When CrAlSe3 (#36) is calculated with rVV10, the electron band mass is 0.76 m_e.
When CrTe2I (#12) is calculated with HSE06+D3(BJ), the electron band mass is 0.41 m_e.
When a nanosheet of Sb2S2Te (#160) (2 ML) is calculated with r²SCAN, the electron band mass is 0.18 m_e.
When ScTlGeBr6 (#149) is calculated with DFT-LDA, the electron band mass is 2.67 m_e.
We ran r²SCAN on Y2Lu2S3O4 (Amm2) and found that its electron band mass is 0.37 m_e.
We ran HSE on Zn2Ge2Sb3P (#5) (remark: doubtful) and found that its electron band mass is 0.05 m_e.
We ran r²SCAN on SnAt2 (#186) and found that its electron band mass is 0.21 m_e.
We ran AM05 on SrPbZr3O8 (#8) (remark: doubtful) and found that its electron band mass is 1.88 m_e.
We ran GGA-PBEsol on LaCu2InO4 (P-3m1) and found that its electron band mass is 0.42 m_e.
We ran r2SCAN+D3(BJ) on Sn2TeSe6 (C2/m) and found that its electron band mass is 0.34 m_e.
When Cd2ZnWO6 (P21/c) is calculated with r²SCAN, the electron band mass is 0.79 m_e.
When CoCl3 (cobaltic chloride) (#12) is calculated with GLLB-SC, the electron band mass is 2.02 m_e.
When RbGaP (#12) is calculated with rMS-RPBEl, the electron band mass is 0.26 m_e.
We ran GGA-PBEsol on Hf7Ti5N16 (Pm) and found that its electron band mass is 1.00 m_e.
We ran r2SCAN+rVV10 on Pb4SnTe5 (#139) and found that its electron band mass is 0.15 m_e.
When Cs2Cu2Cd2SeS3 (Cm) is calculated with r2SCAN+rVV10, the electron band mass is 0.37 m_e.
We ran GGA-PBEsol on Li5CuSb2S8 (#1) (remark: doubtful) and found that its electron band mass is 0.42 m_e.
When K2MnI5 (#107) is calculated with GGA-PBEsol (remark: doubtful), the electron band mass is 0.75 m_e.
When a nanosheet of BSe (boron monoselenide) (#42) (1L) is calculated with HSE06+D3 (remark: doubtful), the electron band mass is 0.28 m_e.
We ran GGA-PBEsol on ordered Sc0.5In0.5N (#26) and found that its electron band mass is 0.35 m_e.
When a nanosheet of ordered Hf0.25Zr0.75Se2 (#166) (1L) is calculated with rVV10, the electron band mass is 0.35 m_e.
We ran HISS on K2TlCl3 (#71) (remark: doubtful) and found that its electron band mass is 0.59 m_e.
When Fr5BrClI3 (Cm) is calculated with SOGGA, the electron band mass is 0.31 m_e.
When Sn2Ge6Se6TeS (#44) is calculated with BEEF-vdW, the electron band mass is 0.89 m_e.
When Na2AgAsS4 (#82) is calculated with TASK, the electron band mass is 1.23 m_e.
When Mg2Zn3Se4Te (#160) is calculated with SOGGA, the electron band mass is 0.11 m_e.
We ran DFT-LDA on Ba2Ca7Se3Te6 (Cm) (remark: doubtful) and found that its electron band mass is 0.34 m_e.
We ran DFT-LDA on AlInSi2S6 (#149) and found that its electron band mass is 0.21 m_e.
We ran r²SCAN on SrCaNI (#166) and found that its electron band mass is 0.53 m_e.
We ran mTASK on a nanosheet of Ca2In2S5 (#164) (1L) and found that its electron band mass is 0.28 m_e.
When Ca4Al3GaAs4O4 (#8) is calculated with HISS, the electron band mass is 0.30 m_e.
When AgZnPS3O (#1) is calculated with HSE, the electron band mass is 0.31 m_e.